Experimentally, MnAu2Zn (B2, Pm-3m) has a saturation moment per atom of 1.15 μB. At the BEEF-vdW level, MnAu2Zn (space group Fm-3m) shows a net magnetic moment of 1.0 μB/atom.